Q: What does HSE06 ΔSCF give for a Si atom (bonded to 3 O at 1.62 to 1.64 Å and 1 Si at 2.57 Å; 1.3 Å from the defect's centre; 1.2 Å into the amorphous SiO2 from the interface) at an O vacancy (charge 0; 0.5 Å into the amorphous SiO2 from the interface) in a stack of SiO2 on Si(001) (remark: atoms' shifts narrowly missed their lab check; one small model of the interface; the frozen core made Si's shifts 12% too large in test molecules)?
A: The Si 2p CLS vs. the same atom with the defect absent is -0.86 eV.

Q: What does r2SCAN ΔSCF give for the oxygen–vacancy complex (O_C–V_C) in 4H-SiC (space group P6_3mc) (4H polytype, charge 0, on the C site with 4 Si at 1.89 Å and the C site with 4 Si at 1.88 to 1.90 Å, atom: Si with 2 C at 2.16 to 2.17 Å and 3 Si at 2.30 to 2.42 Å, 1.0 Å from the defect) (remark: such values missed their lab check; the frozen core may make Si's shifts 10 to 20% too large)?
A: The Si 2p XPS chemical shift vs. the equivalent site in the defect-free crystal is -1.14 eV, the Si 2p XPS chemical shift vs. the mean of all silicon sites in the defect-free crystal is -1.12 eV, the initial-state Si 2p binding-energy shift with respect to the corresponding site in the pristine crystal is -0.55 eV and the final-state contribution to the Si 2p core-level shift relative to the same site in the perfect crystal is -0.59 eV.

Q: What does r2SCAN ΔSCF on HSE06 geometries give for a Si atom (bonded to 2 O at 1.59 to 1.69 Å and 2 N at 1.66 to 1.77 Å; 1.6 Å into the amorphous Si3N4 from the interface) in a stack of non-crystalline Al2O3 layer over a non-crystalline Si3N4 underlayer (remark: atoms' shifts narrowly missed their lab check; one small model of the interface; the frozen core made Si's shifts 12% too large in test molecules)?
A: The Si 2p XPS peak shift towards higher binding energy from the average position inside the amorphous Si3N4 is 0.71 eV.

Task: estimate the r2SCAN ΔSCF result for Pt on Si's site in diamond cubic Si (space group Fd-3m) (charge 0, atom: Si with 3 Si at 2.33 to 2.34 Å and 1 Pt at 2.35 Å, 2.3 Å from the defect) (remark: such values missed their lab check; the ground state's spin is unsure; one k-point can split like atoms by about 0.3 eV; the frozen core may make Si's shifts 10 to 20% too large).
Answer: Si 2p binding energy shift with respect to the pristine bulk -0.67 eV, Si 2p initial-state CLS vs. defect-free bulk -0.62 eV and core-hole screening component of the silicon 2p XPS chemical shift vs. the defect-free crystal -0.05 eV

Q: What does PBEsol ΔSCF on HSE06 geometries give for a Si atom (bonded to 1 Si at 2.33 Å and 3 Ge at 2.37 to 2.38 Å; 5.9 Å into the Si0.75Ge0.25 from the Si0.75Ge0.25/SiO2 interface at the channel's lower face) in a stack of HfO2/SiO2 gate stack on Si0.75Ge0.25(001) biaxially strained to Si (remark: atoms' shifts narrowly missed their lab check; one small model of the interface; the alloy is an ordered stand-in; the frozen core made Si's shifts 12% too large in test molecules)?
A: The Si 2p BE shift (reference: mean peak position inside the Si0.75Ge0.25) is -0.06 eV, the initial-state ΔBE(Si 2p) vs. mean line in the Si0.75Ge0.25 interior is -0.03 eV and the final-state part of the Si 2p CLS (vs. Si0.75Ge0.25 interior mean) is -0.03 eV.

Task: estimate the HSE06 ΔSCF on r2SCAN geometries result for the silicon–fluorine complex (Si_Ge–F_i) in diamond-cubic Ge (at the measured lattice, charge -1, atom: Si with 1 F at 1.79 Å and 4 Ge at 2.41 to 2.54 Å, part of the defect) (remark: such values missed their lab check; one k-point can split like atoms by about 0.3 eV; the frozen core may make Si's shifts 10 to 20% too large).
Answer: ΔE_B(Si 2p) relative to Si_Ge (q = 0) 0.17 eV

Task: estimate the HSE06 ΔSCF result for a Si atom (bonded to 3 Si at 2.35 to 2.37 Å; 0.0 Å from the defect's centre; 0.4 Å into the Si from the Si/SiO2 interface at the channel's lower face) at a Si dangling bond (backed by three Si) (charge -1; 0.4 Å into the Si from the Si/SiO2 interface at the channel's lower face) in a stack of HfO2/SiO2 doped with Al on (001)-oriented Si (remark: atoms' shifts narrowly missed their lab check; one small model of the interface; the frozen core made Si's shifts 12% too large in test molecules).
Answer: Si 2p binding energy minus its mean over interior atoms of the silicon without the defect -1.53 eV

Q: What does HSE06 ΔSCF on r2SCAN geometries give for the germanium–silicon complex (Ge_Al–Si_Al) in sapphire (Al2O3) (charge -2, atom: Si with 3 O at 1.63 Å and 1 Ge at 2.21 Å, part of the defect) (remark: such values missed their lab check; the frozen core may make Si's shifts 10 to 20% too large)?
A: The ΔE_B(Si 2p) relative to Si_Al (q = +1) is -3.37 eV.